Relaxed structures from a DFT study of interstitial H near the interface of GeO2 on Ge(001)

They can include metastable forms and reference structures, such as a clean host or a free molecule. Learned potentials proposed many of the starting structures, and made any amorphous part.

A periodic cell (Ge124H7O63, charge -1), relaxed in r2SCAN:
194
Lattice="11.3532 0 0 0 11.3532 0 0.4811 -0.3806 28.5721" pbc="T T T"
O 5.139 4.667 0.028
H 4.433 9.314 0.133
O 5.793 0.534 0.612
O 3.378 2.55 0.789
O 8.57 8.21 0.823
H 10.982 5.458 1.01
H 1.585 4.566 1.123
Ge 2.034 7.543 1.237
Ge 7.197 1.385 1.323
Ge 9.746 9.473 1.323
Ge 4.321 3.94 1.43
Ge 2.012 1.604 1.452
Ge 10.138 4.32 1.573
Ge 3.927 9.171 1.55
Ge 7.428 7.105 1.702
Ge 2.5 5.318 2.154
Ge 0.205 8.428 2.668
Ge 8.59 11.192 2.655
Ge 0.199 2.728 2.776
Ge 3.061 11.155 2.752
Ge 5.933 2.817 2.871
Ge 5.702 8.257 2.982
Ge 8.719 5.576 3.059
Ge 10.082 1.24 4.087
Ge 4.511 1.257 4.171
Ge 1.584 4.207 4.166
Ge 4.236 6.696 4.168
Ge 7.188 9.834 4.168
Ge 1.553 9.855 4.202
Ge 10.231 7.038 4.257
Ge 7.259 4.179 4.388
Ge 3.065 2.759 5.53
Ge 8.738 2.683 5.613
Ge 3.041 8.373 5.553
Ge 8.703 8.461 5.573
Ge 0.137 11.257 5.604
Ge 0.249 5.598 5.673
Ge 5.799 5.608 5.711
Ge 5.88 11.248 5.665
Ge 1.6 1.357 6.96
Ge 10.146 4.146 7.023
Ge 7.3 7.027 7.019
Ge 4.414 9.817 7.013
Ge 7.311 1.305 7.068
Ge 4.445 4.121 7.079
Ge 1.646 7.024 7.073
Ge 10.095 9.844 7.055
Ge 3.007 -0.076 8.389
Ge 0.214 2.743 8.444
Ge 8.711 5.591 8.409
Ge 5.868 8.428 8.441
Ge 8.703 -0.102 8.503
Ge 5.876 2.714 8.473
Ge 3.033 5.567 8.486
Ge 0.176 8.412 8.456
Ge 7.299 4.185 9.837
Ge 1.617 9.851 9.829
Ge 4.417 1.304 9.855
Ge 10.154 1.328 9.883
Ge 1.606 4.15 9.904
Ge 4.475 6.996 9.88
Ge 10.104 6.984 9.872
Ge 7.261 9.834 9.905
Ge 8.732 2.799 11.249
Ge 0.225 -0.117 11.278
Ge 5.798 -0.108 11.292
Ge 3.044 2.728 11.312
Ge 5.879 5.559 11.292
Ge 11.523 5.575 11.294
Ge 3.046 8.45 11.259
Ge 8.688 8.399 11.305
Ge 7.227 1.407 12.576
Ge 1.614 7.024 12.644
Ge 1.65 1.266 12.726
Ge 4.452 4.167 12.74
Ge 7.258 6.978 12.732
Ge 10.155 9.821 12.685
Ge 10.128 4.169 12.751
Ge 4.405 9.842 12.777
Ge 8.65 -0.023 13.887
Ge 0.238 2.692 14.092
Ge 5.88 2.736 14.149
Ge 2.993 5.617 14.088
Ge 0.253 8.398 14.136
Ge 8.702 5.611 14.167
Ge 5.804 8.376 14.155
Ge 3.015 -0.107 14.283
Ge 7.342 9.87 15.313
Ge 10.082 1.255 15.38
Ge 1.653 4.13 15.494
Ge 7.286 4.178 15.579
Ge 4.292 7.03 15.631
Ge 10.202 6.971 15.573
Ge 4.548 1.278 15.655
Ge 1.577 9.788 15.741
Ge 9.187 8.953 16.581
Ge 10.905 10.777 16.738
Ge 8.971 2.89 16.8
Ge 6.055 -0.215 16.898
Ge 3.361 3.048 16.918
Ge 11.38 5.272 16.898
Ge 5.66 5.468 16.889
O 10.144 4.083 17.341
Ge 2.971 8.412 17.295
O 4.509 4.268 17.544
H 6.939 0.627 17.816
H 0.617 5.653 18.236
O 6.413 6.446 18.181
O 8.419 8.843 18.193
O 8.473 2.165 18.349
O 10.796 0.178 18.361
O 2.546 2.468 18.384
Ge 4.729 9.737 18.385
O 2.124 7.461 18.616
O 3.979 -0.252 19.241
O 10.703 7.525 19.344
O 6.727 3.901 19.561
O 5.536 8.762 19.644
Ge 6.377 7.232 19.747
Ge 9.213 8.412 19.685
O 1.117 9.78 19.693
Ge 8.239 3.028 19.84
Ge 0.979 8.041 19.821
Ge 11.074 10.819 19.922
Ge 2.606 2.963 20.056
O 9.614 4.032 20.192
O 3.833 4.178 20.31
O 1.107 3.758 20.425
O 7.978 7.468 20.461
O 9.724 9.861 20.537
Ge 5.499 4.423 20.717
Ge 3.975 0.236 20.904
O 5.638 6.151 20.925
O 11.478 0.765 20.977
O 2.853 1.559 21.062
O 8.036 1.935 21.188
O 5.596 0.728 21.334
Ge 10.962 3.925 21.297
O 1.253 7.65 21.502
O 3.513 10.22 21.871
O 10.907 5.48 22.035
Ge 6.558 1.94 22.133
O 5.874 3.555 22.192
O 10.714 2.801 22.601
O 5.704 8.426 22.594
Ge 11.222 1.134 22.667
Ge 0.435 6.758 22.786
O 10.005 0.061 23.247
Ge 4.421 9.501 23.173
O 3.399 2.817 23.618
O 10.456 7.575 23.626
O 1.264 0.989 23.711
O 7.719 6.437 23.717
O 6.937 1.561 23.775
O 1.726 6.241 23.85
Ge 6.129 7.19 23.794
H 3.916 3.536 24.001
O 4.685 6.152 23.958
O 3.22 8.627 24.088
O 4.995 10.845 24.136
Ge 3.19 6.938 24.543
Ge 2.098 2.232 24.623
Ge 9.255 6.733 24.626
O 7.889 10.388 24.609
Ge 6.519 0.121 24.67
Ge 9.476 -0.225 24.898
O 1.015 3.563 24.921
O 10.064 5.243 25.076
O 6.034 8.239 25.204
O 10.444 9.844 25.54
H 9.435 1.025 25.751
O 2.811 1.509 26.044
Ge 11.242 4.326 26.007
O 8.746 7.639 26.047
O 6.379 0.682 26.318
O 3.075 6.706 26.267
O 1.676 10.206 26.453
Ge 7.1 8.011 26.561
O 11.785 7.748 26.749
O 10.406 3.004 26.812
Ge 11.499 9.461 26.852
Ge 2.656 0.133 27.098
O 0.837 5.158 27.224
O 6.4 6.606 27.314
Ge 1.703 6.702 27.403
O 4.19 10.714 27.449
O 6.94 9.473 27.502
O 8.23 4.444 27.62
Ge 5.924 10.927 27.587
Ge 9.357 3.223 28.224
Ge 6.991 5.392 28.448
O 10.797 9.879 28.402
O 1.776 0.607 28.531
O 8.524 1.678 28.478

A periodic cell (Ge124H7O63, charge -1), relaxed in r2SCAN:
194
Lattice="11.3532 0 0 0 11.3532 0 0.4811 -0.3806 28.5721" pbc="T T T"
O 5.134 4.664 0.049
O 1.333 0.916 0.07
H 4.562 7.119 0.512
O 5.806 0.533 0.601
Ge 4.144 8.646 0.682
O 3.139 2.861 0.796
O 8.607 8.2 0.793
H 11.165 5.432 1.029
Ge 1.997 7.454 1.229
Ge 7.192 1.374 1.341
Ge 9.742 9.491 1.294
Ge 1.957 1.73 1.509
Ge 4.275 4.059 1.477
Ge 10.195 4.375 1.544
Ge 7.435 7.128 1.673
H 3.878 10.631 1.895
Ge 0.201 8.429 2.611
Ge 2.898 5.664 2.693
Ge 5.662 8.43 2.716
Ge 8.593 11.199 2.659
Ge 0.168 2.797 2.792
Ge 5.894 2.831 2.841
Ge 3.05 0.074 2.903
Ge 8.748 5.613 3.013
Ge 10.079 1.266 4.092
Ge 1.562 9.882 4.12
Ge 7.14 9.851 4.127
Ge 1.584 4.225 4.212
Ge 4.412 6.94 4.192
Ge 10.218 7.088 4.246
Ge 4.519 1.398 4.301
Ge 7.275 4.189 4.314
Ge 8.66 8.486 5.549
Ge 8.716 2.698 5.602
Ge 3.024 2.809 5.63
Ge 2.994 8.424 5.552
Ge 0.141 11.256 5.575
Ge 0.209 5.622 5.671
Ge 5.802 5.576 5.678
Ge 5.878 11.271 5.67
Ge 1.571 1.345 6.983
Ge 10.113 4.163 7.019
Ge 7.266 7.044 6.993
Ge 4.405 9.839 7.011
Ge 10.071 9.865 7.03
Ge 7.303 1.325 7.072
Ge 4.416 4.173 7.113
Ge 1.62 7.036 7.066
Ge 2.981 -0.083 8.401
Ge 0.181 2.752 8.442
Ge 8.668 5.6 8.398
Ge 0.148 8.432 8.441
Ge 5.844 8.435 8.438
Ge 8.696 -0.083 8.501
Ge 5.856 2.732 8.471
Ge 3.015 5.615 8.509
Ge 4.399 1.311 9.849
Ge 7.274 4.194 9.844
Ge 1.591 9.848 9.838
Ge 10.135 1.341 9.892
Ge 1.584 4.161 9.895
Ge 4.457 7.024 9.902
Ge 10.078 6.993 9.853
Ge 7.247 9.845 9.893
Ge 0.203 -0.11 11.283
Ge 5.779 -0.104 11.285
Ge 3.02 2.732 11.304
Ge 8.709 2.806 11.254
Ge 5.856 5.566 11.3
Ge 11.493 5.58 11.284
Ge 8.667 8.404 11.296
Ge 3.019 8.46 11.278
Ge 7.207 1.406 12.575
Ge 1.589 7.019 12.646
Ge 1.631 1.271 12.726
Ge 4.427 4.164 12.739
Ge 7.244 6.983 12.732
Ge 10.132 9.82 12.683
Ge 10.107 4.174 12.753
Ge 4.387 9.851 12.782
Ge 8.627 -0.027 13.888
Ge 5.857 2.731 14.146
Ge 11.571 2.694 14.092
Ge 2.967 5.608 14.091
Ge 11.583 8.394 14.135
Ge 8.682 5.612 14.172
Ge 5.787 8.378 14.153
Ge 2.995 -0.103 14.284
Ge 7.321 9.868 15.32
Ge 10.065 1.249 15.376
Ge 1.632 4.122 15.504
Ge 7.263 4.17 15.574
Ge 4.279 7.024 15.622
Ge 10.185 6.968 15.579
Ge 4.533 1.27 15.657
Ge 1.559 9.784 15.735
Ge 9.169 8.949 16.584
Ge 10.889 10.771 16.736
Ge 8.944 2.876 16.793
Ge 3.348 3.035 16.92
Ge 11.355 5.261 16.906
Ge 5.641 5.46 16.891
Ge 6.028 11.125 16.912
O 10.107 4.079 17.33
Ge 2.954 8.398 17.281
O 4.486 4.264 17.543
H 6.911 0.614 17.83
O 6.401 6.421 18.188
O 8.403 8.831 18.196
O 8.456 2.138 18.338
H 0.583 5.617 18.254
O 10.791 0.163 18.363
O 2.561 2.427 18.389
Ge 4.705 9.711 18.397
O 2.098 7.419 18.572
O 10.681 7.487 19.337
O 3.954 11.063 19.265
O 6.726 3.87 19.569
O 5.508 8.724 19.649
Ge 9.2 8.387 19.684
O 1.107 9.731 19.656
Ge 8.234 2.989 19.839
Ge 6.36 7.2 19.759
Ge 0.965 7.993 19.793
Ge 11.078 10.782 19.914
Ge 2.616 2.93 20.059
O 9.618 3.983 20.181
O 3.838 4.148 20.317
O 1.11 3.721 20.407
O 7.963 7.449 20.462
O 9.726 9.832 20.533
Ge 5.503 4.381 20.735
Ge 3.969 0.201 20.93
O 5.641 6.111 20.941
O 11.518 0.71 20.975
O 2.868 1.542 21.084
O 8.034 1.889 21.18
O 5.601 0.677 21.338
Ge 10.968 3.876 21.284
O 1.269 7.592 21.465
O 3.49 10.197 21.903
O 10.916 5.429 22.025
Ge 6.567 1.884 22.143
O 5.877 3.499 22.201
O 10.72 2.745 22.58
O 5.671 8.384 22.589
Ge 11.239 1.082 22.66
Ge 0.453 6.712 22.759
O 10.003 0.026 23.228
Ge 4.407 9.466 23.195
O 10.471 7.534 23.583
O 1.275 0.923 23.71
O 3.432 2.722 23.7
O 7.713 6.419 23.697
O 6.962 1.491 23.778
O 1.734 6.204 23.835
Ge 6.122 7.167 23.8
O 4.686 6.126 23.995
H 3.947 3.428 24.108
O 3.216 8.593 24.126
O 5.014 10.808 24.137
Ge 9.263 6.707 24.582
Ge 3.181 6.899 24.57
O 7.928 10.312 24.599
Ge 6.555 0.044 24.673
Ge 2.081 2.164 24.652
Ge 9.513 -0.293 24.886
O 0.978 3.499 24.859
O 10.029 5.196 25.038
O 6.06 8.249 25.19
O 10.562 9.81 25.474
H 9.458 0.94 25.761
Ge 11.2 4.251 25.947
O 8.809 7.684 25.973
O 2.696 1.48 26.133
O 6.442 0.575 26.33
O 3.034 6.639 26.288
Ge 7.157 7.975 26.515
O 1.721 10.113 26.556
O 10.37 2.936 26.77
O 11.76 7.68 26.826
Ge 11.509 9.401 26.861
O 6.548 6.451 27.092
Ge 2.651 0.085 27.176
O 0.786 5.055 27.182
Ge 1.659 6.576 27.431
O 4.213 10.711 27.454
O 6.962 9.374 27.55
Ge 5.946 10.84 27.607
O 8.232 4.375 27.678
Ge 9.401 3.191 28.23
Ge 6.991 5.389 28.426
O 10.736 9.895 28.354
O 8.601 1.646 28.544

A periodic cell (Ge124H7O63, charge -1), relaxed in r2SCAN:
194
Lattice="11.3532 0 0 0 11.3532 0 0.4811 -0.3806 28.5721" pbc="T T T"
O 1.48 0.824 0.072
O 8.303 1.796 0.069
O 4.769 5.04 0.083
O 5.784 0.603 0.622
H 3.47 9.946 0.629
O 8.75 8.413 0.738
O 3.146 2.827 0.787
Ge 3.914 8.508 0.768
H 11.28 5.299 0.996
Ge 1.909 7.217 1.262
Ge 7.497 7.286 1.312
Ge 9.915 9.641 1.308
Ge 7.226 1.329 1.409
Ge 4.264 4.054 1.446
Ge 10.302 4.267 1.538
Ge 2.17 1.537 1.556
Ge 5.643 8.376 2.556
Ge 0.306 8.51 2.642
Ge 8.629 11.198 2.721
Ge 0.263 2.655 2.775
Ge 5.918 2.865 2.8
Ge 2.9 5.546 2.78
Ge 8.734 5.657 2.764
Ge 3.461 11.188 2.775
Ge 10.077 1.297 4.128
Ge 4.383 6.977 4.149
Ge 10.157 7.139 4.114
Ge 7.086 9.851 4.074
Ge 1.675 10.026 4.088
Ge 1.502 4.186 4.242
Ge 7.286 4.29 4.199
Ge 4.466 1.471 4.261
Ge 8.696 2.788 5.55
Ge 2.983 8.487 5.523
Ge 8.63 8.504 5.498
Ge 5.844 -0.011 5.613
Ge 3.014 2.86 5.641
Ge 5.814 5.634 5.619
Ge 0.122 5.671 5.603
Ge 0.142 11.267 5.568
Ge 1.57 1.367 6.97
Ge 7.299 1.369 7.014
Ge 10.091 4.205 7.004
Ge 1.592 7.065 6.996
Ge 7.269 7.07 6.973
Ge 4.417 9.875 6.983
Ge 10.052 9.885 6.997
Ge 4.416 4.235 7.082
Ge 2.982 -0.061 8.384
Ge 0.178 2.784 8.414
Ge 5.851 2.769 8.431
Ge 8.656 5.626 8.394
Ge 5.849 8.471 8.413
Ge 11.491 8.454 8.405
Ge 8.688 -0.039 8.46
Ge 2.994 5.665 8.469
Ge 4.396 1.346 9.822
Ge 7.26 4.217 9.83
Ge 10.076 7.022 9.835
Ge 1.579 9.87 9.814
Ge 10.128 1.373 9.866
Ge 1.581 4.196 9.865
Ge 4.439 7.066 9.873
Ge 7.246 9.887 9.867
Ge 8.703 2.83 11.24
Ge 0.194 -0.082 11.26
Ge 5.774 -0.072 11.266
Ge 3.014 2.762 11.278
Ge 5.833 5.595 11.275
Ge 11.491 5.607 11.266
Ge 8.666 8.441 11.273
Ge 3.011 8.493 11.266
Ge 7.205 1.426 12.564
Ge 1.587 7.04 12.635
Ge 1.628 1.296 12.704
Ge 4.416 4.187 12.724
Ge 10.106 4.198 12.738
Ge 7.235 7.013 12.702
Ge 10.129 9.848 12.672
Ge 4.381 9.882 12.77
Ge 8.622 -0.006 13.886
Ge 5.847 2.747 14.131
Ge 11.572 2.715 14.08
Ge 2.957 5.623 14.089
Ge 8.672 5.639 14.148
Ge 5.784 8.403 14.139
Ge 11.582 8.419 14.124
Ge 2.989 -0.077 14.274
Ge 7.313 9.889 15.323
Ge 10.07 1.267 15.368
Ge 1.629 4.131 15.513
Ge 7.255 4.189 15.549
Ge 4.279 7.04 15.611
Ge 10.178 6.991 15.56
Ge 4.525 1.288 15.656
Ge 1.562 9.804 15.734
Ge 9.165 8.967 16.58
Ge 10.889 10.788 16.738
Ge 8.939 2.899 16.767
Ge 6.014 -0.217 16.924
Ge 3.347 3.043 16.943
Ge 11.342 5.283 16.891
Ge 5.636 5.467 16.878
O 10.08 4.116 17.321
Ge 2.965 8.411 17.282
O 4.487 4.278 17.555
H 6.899 0.63 17.835
H 0.567 5.639 18.241
O 6.412 6.425 18.172
O 8.406 8.838 18.197
O 8.451 2.152 18.311
O 10.799 0.169 18.375
O 2.602 2.396 18.424
Ge 4.723 9.697 18.43
O 2.107 7.427 18.574
O 10.691 7.493 19.333
O 3.966 11.005 19.356
O 6.77 3.899 19.593
Ge 9.206 8.386 19.679
O 5.534 8.708 19.681
O 1.118 9.735 19.683
Ge 8.265 2.987 19.823
Ge 6.381 7.178 19.751
Ge 0.973 7.996 19.793
Ge 11.082 10.78 19.922
Ge 2.658 2.877 20.101
O 9.674 3.942 20.17
O 3.878 4.098 20.346
O 1.16 3.679 20.467
O 7.985 7.425 20.455
O 9.729 9.828 20.538
Ge 5.535 4.381 20.757
O 5.634 6.115 20.939
Ge 4.009 0.145 21.015
O 11.519 0.7 20.996
O 2.909 1.492 21.138
O 8.057 1.865 21.149
Ge 10.997 3.845 21.302
O 5.636 0.623 21.435
O 1.269 7.585 21.468
O 10.922 5.41 22.024
O 3.578 10.146 22.033
Ge 6.617 1.874 22.144
O 5.92 3.484 22.216
O 10.723 2.727 22.606
Ge 11.241 1.063 22.683
Ge 0.447 6.701 22.75
O 5.807 8.413 22.994
O 10.012 0.001 23.26
Ge 4.445 9.461 23.382
O 10.477 7.542 23.581
O 1.289 0.903 23.722
O 3.33 2.838 23.704
O 7.037 1.49 23.778
O 1.725 6.186 23.83
O 7.729 6.405 23.79
H 3.867 3.507 24.145
O 4.667 6.073 24.056
Ge 6.139 7.076 24.1
O 3.253 8.557 24.285
O 5.054 10.801 24.331
Ge 9.287 6.731 24.608
Ge 3.155 6.837 24.621
Ge 6.628 0.081 24.717
Ge 2.058 2.153 24.683
O 7.95 10.281 24.666
Ge 9.557 11.016 24.926
O 0.857 3.378 24.975
O 10.019 5.199 25.004
O 10.62 9.77 25.491
O 6.068 7.703 25.747
H 9.511 0.895 25.805
Ge 11.078 4.214 25.984
O 2.776 1.475 26.118
O 8.896 7.657 26.054
O 2.976 6.464 26.314
O 6.595 0.681 26.361
O 1.819 10.116 26.482
O 10.021 3.038 26.736
O 0.463 7.698 26.88
Ge 7.375 7.924 26.888
Ge 11.615 9.427 26.87
Ge 2.759 0.064 27.149
O 0.641 5.026 27.221
O 4.353 10.7 27.299
Ge 6.586 4.711 27.42
Ge 1.611 6.484 27.463
O 7.069 9.475 27.631
Ge 6.053 10.932 27.605
H 4.863 7.563 28.003
O 7.298 6.653 28.153
Ge 9.34 3.074 28.373
O 10.898 10.02 28.35
O 7.864 4.009 28.524

A periodic cell (Ge124H7O63, charge +1), relaxed in r2SCAN:
194
Lattice="11.3532 0 0 0 11.3532 0 0.4811 -0.3806 28.5721" pbc="T T T"
O 4.965 4.906 0.115
O 5.804 0.523 0.597
O 3.156 2.842 0.762
O 8.579 8.21 0.772
H 11.128 5.427 0.978
Ge 1.943 7.3 1.223
Ge 3.936 8.768 1.211
Ge 7.222 1.34 1.302
Ge 9.751 9.469 1.27
Ge 1.923 1.74 1.416
Ge 4.274 4.031 1.487
Ge 10.152 4.37 1.49
Ge 7.469 7.081 1.638
H 3.513 10.337 1.647
Ge 0.195 8.394 2.614
Ge 8.615 11.178 2.637
Ge 0.135 2.789 2.75
Ge 5.942 2.809 2.79
Ge 2.926 5.592 2.757
Ge 5.744 8.314 2.828
Ge 2.94 0.059 2.899
Ge 8.753 5.594 3.02
Ge 10.073 1.252 4.076
Ge 1.528 9.823 4.147
Ge 7.18 9.864 4.144
Ge 4.562 1.338 4.215
Ge 1.53 4.19 4.208
Ge 7.272 4.168 4.307
Ge 4.388 6.891 4.261
Ge 10.226 7.051 4.253
Ge 3.009 2.748 5.567
Ge 8.715 2.682 5.596
Ge 2.983 8.404 5.591
Ge 8.669 8.453 5.55
Ge 0.124 11.255 5.579
Ge 5.819 5.541 5.702
Ge 0.195 5.591 5.693
Ge 5.876 11.249 5.672
Ge 1.577 1.319 6.976
Ge 10.103 4.132 7.031
Ge 7.277 7.02 7.005
Ge 4.41 9.82 7.021
Ge 10.07 9.835 7.03
Ge 7.308 1.304 7.067
Ge 4.412 4.114 7.082
Ge 1.613 6.997 7.082
Ge 2.984 -0.102 8.405
Ge 0.184 2.727 8.441
Ge 8.671 5.574 8.411
Ge 0.146 8.405 8.447
Ge 5.852 8.412 8.441
Ge 8.697 -0.107 8.497
Ge 5.857 2.704 8.467
Ge 3.017 5.564 8.497
Ge 7.27 4.171 9.844
Ge 1.591 9.827 9.836
Ge 4.401 1.29 9.851
Ge 10.137 1.313 9.889
Ge 1.585 4.131 9.896
Ge 4.463 6.987 9.889
Ge 10.079 6.969 9.86
Ge 7.252 9.822 9.895
Ge 8.709 2.782 11.248
Ge 0.205 -0.133 11.282
Ge 5.785 -0.125 11.283
Ge 3.024 2.709 11.306
Ge 5.857 5.543 11.301
Ge 11.498 5.557 11.282
Ge 3.024 8.431 11.262
Ge 8.671 8.383 11.299
Ge 7.208 1.386 12.575
Ge 1.595 6.997 12.638
Ge 1.635 1.247 12.723
Ge 4.429 4.144 12.74
Ge 10.109 4.151 12.746
Ge 7.246 6.962 12.73
Ge 10.137 9.799 12.683
Ge 4.391 9.826 12.771
Ge 8.631 -0.046 13.884
Ge 5.859 2.713 14.146
Ge 11.575 2.674 14.085
Ge 2.971 5.592 14.086
Ge 0.238 8.374 14.127
Ge 5.79 8.357 14.148
Ge 8.688 5.592 14.166
Ge 3.001 -0.126 14.277
Ge 7.324 9.849 15.312
Ge 10.069 1.232 15.368
Ge 1.635 4.105 15.492
Ge 7.267 4.156 15.569
Ge 10.193 6.949 15.569
Ge 4.282 7.007 15.618
Ge 4.534 1.25 15.655
Ge 1.565 9.763 15.727
Ge 9.174 8.929 16.572
Ge 10.895 10.752 16.722
Ge 8.951 2.862 16.781
Ge 3.345 3.02 16.914
Ge 11.362 5.245 16.898
Ge 5.645 5.446 16.888
Ge 6.038 11.11 16.903
O 10.108 4.07 17.314
Ge 2.963 8.386 17.279
O 4.495 4.24 17.525
H 6.926 0.606 17.809
H 0.595 5.603 18.242
O 6.385 6.42 18.183
O 8.412 8.807 18.181
O 10.808 0.143 18.346
O 8.464 2.132 18.326
O 2.534 2.445 18.381
Ge 4.716 9.704 18.393
O 2.105 7.404 18.561
O 3.968 11.069 19.244
O 10.689 7.466 19.334
O 6.745 3.881 19.558
O 5.513 8.723 19.649
Ge 9.208 8.371 19.673
O 1.12 9.712 19.661
Ge 8.251 2.995 19.822
Ge 6.364 7.198 19.756
Ge 0.973 7.975 19.785
Ge 11.088 10.763 19.898
Ge 2.62 2.944 20.052
O 9.642 3.979 20.172
O 3.854 4.151 20.293
O 1.132 3.75 20.444
O 7.969 7.44 20.456
O 9.734 9.818 20.518
Ge 5.516 4.384 20.722
Ge 3.977 0.212 20.906
O 5.655 6.112 20.949
O 11.516 0.698 20.957
O 2.872 1.546 21.065
O 8.049 1.887 21.157
O 5.608 0.661 21.348
Ge 10.972 3.868 21.294
O 1.276 7.554 21.457
O 3.497 10.211 21.889
Ge 6.581 1.886 22.112
O 10.896 5.399 22.087
O 5.882 3.495 22.187
Ge 11.228 1.058 22.639
O 10.724 2.724 22.584
O 5.692 8.398 22.572
Ge 0.447 6.704 22.755
O 10.001 -0.009 23.218
Ge 4.424 9.481 23.166
O 3.437 2.696 23.649
O 10.475 7.54 23.595
O 1.256 0.89 23.707
O 7 1.493 23.746
O 7.718 6.407 23.695
Ge 6.128 7.164 23.764
O 1.715 6.221 23.871
H 3.933 3.429 24.034
O 4.689 6.125 23.968
O 3.23 8.607 24.099
O 5.024 10.795 24.159
Ge 3.193 6.916 24.527
Ge 6.561 0.073 24.649
Ge 2.097 2.131 24.605
Ge 9.263 6.704 24.573
O 7.927 10.327 24.669
Ge 9.532 -0.294 24.882
O 1.015 3.477 24.87
O 10.042 5.211 25.076
O 6.052 8.226 25.174
O 10.562 9.79 25.485
H 9.522 0.943 25.754
Ge 11.232 4.25 25.926
O 8.786 7.629 26.003
O 2.758 1.415 26.062
O 6.387 0.66 26.297
O 3.066 6.693 26.268
Ge 7.146 8.015 26.502
O 1.764 10.028 26.577
O 10.363 2.962 26.755
O 11.734 7.66 26.913
Ge 11.515 9.389 26.86
Ge 2.671 0.049 27.121
O 0.846 5.035 27.171
O 6.44 6.608 27.261
Ge 1.69 6.569 27.363
O 6.952 9.438 27.509
O 8.07 4.282 27.626
O 4.217 10.698 27.557
Ge 5.958 10.905 27.561
Ge 9.344 3.192 28.172
Ge 6.962 5.4 28.413
H 4.887 8.534 28.353
O 10.752 9.901 28.359
O 8.619 1.612 28.503
O 1.793 0.548 28.56
